## Na₂SO [P31m]
mBJ results
electron effective mass m*: 0.70 m_0

## ZnCd₂Se₂Te [P3m1]
PBEsol results
electron effective mass m*: 0.06 m_0